Simulation summary

Compound  Symmetry  System  Functional  Result
NbSi2  P6222  Co on Nb's site  PBEsol on r2SCAN geometries  μ(Co) 0 μB
cubic Rh (elemental rhodium)  Fm-3m  cobalt as a solute on the (111) face, Co adatom attached to the close-packed B-type step (triangular microfacet) of unreconstructed vicinal (332), terrace width 12.3 Å, one Co per 8.0 Å of step  LDA on rescaled PBEsol geometries  μ(Co) 1.8 μB
cubic Ir (iridium)  Fm-3m  cobalt as a solute on the (111) face, Co adatom attached to the close-packed B-type step (triangular microfacet) of unreconstructed vicinal (332), terrace width 12.5 Å, one Co per 8.1 Å of step  r2SCAN+rVV10 on rescaled PBEsol geometries  μ(Co) 2.2 μB
trigonal Al3Ni2  P-3m1  vacancy-assisted Co migration, on the Ni sublattice, in a pair with one Ni vacancy  r2SCAN  μ(Co) at the transition state 1.54 μB; saddle-point relaxation volume 2.2 Å³; shortest Co-Al interatomic distance at the saddle point 2.29 Å; shortest Co-Ni interatomic distance at the saddle point 2.79 Å